Calculated properties

We ran mBEEF on Sr2Au2Bi (space group P4/mbm, no. 127) (remark: doubtful: it includes the strain energy of another functional's geometry) and found that its ΔE relative to Cmmm is 60.23 meV per atom.
When AuZn5 (space group F-43m, no. 216) is calculated with RPA@r2SCAN, the ΔE relative to Cmmm is 64.00 meV per atom.